Computed values

InGaZnO₄ in the amorphous phase, Zn atom (bonded to 4 O; 3.99 Å from the defect) at an O vacancy holding one H (charge +1; as H on metal; the missing O was bonded to 3 In and 1 Zn; nearest metals Zn at 2.1 Å, In at 2.1 Å, In at 2.6 Å, In at 2.8 Å and Ga at 3.0 Å) / LAK on r2SCAN geometries (remark: such values missed their lab check; a learned potential made the glass; the structure isn't a minimum in HSE06; the sign means little, as η is near 1) / ⁶⁷Zn quadrupole coupling C_Q (eQV_zz/h): -26.0 MHz
amorphous SiO₂ surface at a coverage of 4.1 OH per nm², Si atom (in a molecule with no bond to the surface; bonded to 4 O) of intact adsorbed Si(OEt)4, coverage = 0.69/nm2 / PBEsol ΔSCF on r2SCAN+rVV10 geometries (remark: not checked against measurements; one small patch, and a learned potential made the glass; the surface is metastable, as it has a lower form) / core-level Si 2p3/2 binding-energy shift (relative to Si bonded to 4 O in gaseous Si(OEt)4): 0.45 eV
Ru(0001) (clean surface), reaction Hf(NMe2)4 → Hf(NMe2)3* + NMe2* (Hf(NMe2)4 = tetrakis(dimethylamido)hafnium) at a full inhibitor layer of acetylacetone (enol) (bound by Hacac → C5H7O2* + ½ H2; 2.5 per nm²), less one molecule per cell,, supercell area 1.57 nm², p_gas = 10 Pa / transition-state theory on rev-vdW-DF2//r2SCAN+rVV10 (remark: not checked against measurements; from a constrained structure, not a true saddle; other bonds change too; the inhibitors move aside, over an unknown barrier; the product can fall back, so it assumes a further step that takes 1 s; with estimated vibrations) / log10 of net reaction events per site per second at 150 °C, disregarding competing reactions: -22.9 / log10 of net reaction events per site per second at 250 °C, disregarding competing reactions: -22.4 / log10 of net reaction events per site per second at 350 °C, disregarding competing reactions: -22.0
180° polarization domain wall on the (100) plane of orthorhombic HfO₂ (space group No. 29, Pca2_1), biaxially strained by -1% across the polar direction, tetragonal pattern kept, polar layers in register / r2SCAN+rVV10 / average hafnium bond length within a domain: 2.134 Å / d_mean(Hf) at the domain wall: 2.128 Å / average bond distance around Hf in the transition state of domain-wall migration: 2.137 Å
bixbyite In2O3 (Ia-3), Ga on In's site next to interstitial O, charge +2, on the In site with 6 O at 2.13 to 2.23 Å, atom: In with 6 O at 2.10 to 2.59 Å, 3.5 Å from the defect / r2SCAN ΔSCF (remark: such values missed their lab check, which had only other elements) / In 3d XPS chemical shift vs. the equivalent site in the defect-free crystal: 0.95 eV / In 3d core-level shift with respect to the site-averaged pristine bulk value: 0.97 eV / In 3d BE shift due to initial-state effects, relative to the same lattice site in the pristine bulk: 0.98 eV / final-state contribution to the In 3d core-level shift relative to the same site in the perfect crystal: -0.03 eV
the gas-phase dissociation LaCl2(NCO) → LaCl2 + NCO / CCSD(T)//ωB97X-D3(BJ) (remark: not checked against measurements) / bond dissociation energy at 0 K: 5.27 eV
bare Si(100) slab with p(2×2) dimer buckling, O atom (bonded to C and Al, and to Si of the surface) of intact adsorbed AlMe2(OiPr), coverage = 0.85/nm2 / HSE06 ΔSCF on r2SCAN+rVV10 geometries (remark: not checked against measurements; at best metastable, as a reacted form is lower) / O 1s XPS chemical shift vs. the O atom bonded to C and Al in gas-phase dimethylaluminium isopropoxide (DMAI): 0.78 eV
substitutional O impurity at a lattice site 2.1 Å beneath the (111) surface of Cu, off-site relaxation of O / BEEF-vdW on rescaled rev-vdW-DF2 geometries (remark: the same calculation in rev-vdW-DF2 missed its lab check on pure metals) / incorporation energy of O in place of Cu (vs. gaseous H₂O less H₂ for O, crystalline Cu for the removed atom): 2.48 eV / segregation energy relative to the equivalent site 4.1 Å below the surface (negative if this site is favored): -0.06 eV
beta-Si3N4 (P63/m), vacancy of N next to a vacancy of Si, on the N site with 3 Si neighbours at a mean 1.73 Å, net spin 0 μB at charge -1 and 1 μB at charge -2, in a metastable form at charge -1 / DFT (r2SCAN) (remark: a lower electronic state was found; one charge is never the lowest (negative U); such barriers missed their lab check, and real ones can be far lower) / ΔE_b for hole capture, q = -2 (classical, from potential energy curves along the configuration coordinate): 0.11 eV / hole capture barrier from Marcus theory (initial charge state -2): 0.10 eV